Calculations on Nb3AlC [Cmcm] with r²SCAN yield an avg. Im ε_inter for λ from 800 to 2500 nm of 34. With r2SCAN+rVV10, we obtain for AsTeSe3 [P2_1/m] an avg. Im ε_inter for λ from 800 to 2500 nm of 19.